First-principles data

r2SCAN meta-GGA run on fluorite-type CoSi2 (Fm-3m), +1.5% [001] uniaxial strain, lateral dimensions fixed (remark: without LO-TO splitting) finished: highest zone-center phonon frequency = 338 cm⁻¹